Simulation summary

LaAuSi (Pmmm) (on the lattice of LaZnSi) was studied in r2SCAN meta-GGA, where its resistivity at 300 K equals 37.7 μΩ cm. NaLiSrSiO₄ (I4̄, no. 82) (ε_biax = -1% in the (001) plane) was studied in r²SCAN+D4, where its lowest optical phonon at the zone centre (negative if imaginary) equals 155.4 cm⁻¹, its mean electronic relative permittivity equals 2.818, its long-wavelength refractive index (mean over directions) equals 1.679 and its birefringence (extraordinary less ordinary index) equals 0.022. Within SevenNet-l3i5 (machine-learned potential), BaPtCuZn (R3m) is found to have a volume of 24.2 Å³/atom. Within DFT-LDA, Mg2STe (P3m1) is found to have an electron effective mass of 0.23 m_e. Within r2SCAN meta-GGA, InGa₂AsSb₂ (P3m1, no. 156) is found to have a lattice constant a of 4.333 Å, a lattice constant c of 10.67 Å, a density of 5.482 g/cm³ and a mean distance to the nearest neighbour of 2.628 Å. Ti2MoAl5 (Pmm2) was studied in r2SCAN meta-GGA, where its volume equals 15.5 Å³/atom. Within r2SCAN meta-GGA, Pd2In3 (P-3m1) (-2.4% biaxial strain in the (0001) plane, other dimensions held) (remark: doubtful: the k-mesh, or the interpolation on it, may be too coarse; without LO-TO splitting) is found to have a highest zone-center phonon of 196 cm-1. Ga₃AlP₂N₂ (Pm, no. 6) was studied in DFT (PBEsol), where its bulk modulus equals 122 GPa. scandium aluminum germanide (Sc₂Al₃Ge) (R3̄m, no. 166) was studied in HSE06 hybrid DFT, where its density of states within about 0.2 eV of the Fermi level equals 0.251 states/eV per atom, its shear modulus (Hill average) equals 72.86 GPa, its Young's modulus (Hill average) equals 174.1 GPa, its elastic constant C11 equals 189.3 GPa, its elastic constant C12 equals 49.52 GPa and its elastic constant C13 equals 48.73 GPa. Sr₂As₂O₂Se₃ (C2/m, no. 12) was studied in r2SCAN meta-GGA, where its formation energy equals -1.58 eV/atom. Within DFT-LDA, Rb2Ag2SeTe (P-6m2) (-2% biaxial strain in the (10-10) plane) (remark: without LO-TO splitting) is found to have a highest zone-center phonon of 185 cm-1. Within PET-MAD-S 1.6 (machine-learned potential), rubidium iridium arsenide (RbIr₂As₂) (I4/mmm, no. 139) is found to have a lowest optical phonon at the zone centre (negative if imaginary) of 76.12 cm⁻¹. beryllium magnesium zinc telluride (BeMg₂Zn₂Te₅) (R3m, no. 160) (ε_[11̄00] = -2.4%, uniaxial) was studied in DFT (PBEsol), where its energy relative to the unstrained cell equals 2.756 meV/atom and its uniaxial stress, positive in tension equals -1.274 GPa. niobium sulfide (NbS) (I4₁md, no. 109) was studied in r2SCAN meta-GGA, where its resistivity at 300 K equals 36.0 μΩ cm. Within SCAN+rVV10, ottemannite Sn₂S₃ is found to have a computed smallest direct gap of 0.926 eV. Within SCAN+rVV10, MgSc2SnO6 (R3) (at 4 GPa) is found to have a computed band gap of 4.63 eV.